{"formula": "84R-SiC", "xc": "HSE06 hybrid DFT", "formation enthalpy [eV per atom]": -0.31, "experiment": "SiC (phase not stated): formation enthalpy -0.338 eV/atom (298 K, marked uncertain)"}
{"formula": "Sr3RhC3P2N", "sg": "Pm, no. 6", "xc": "HSE06 hybrid DFT", "mean atomic volume [Å³/atom]": 21.6}